C₁₄H₁₂FNO₂ (Pc) was studied in r2SCAN+rVV10 shifted to the HSE06 gap, where its ideal PCE at 0.5 μm absorber thickness (direct transitions only) equals 0.6 %.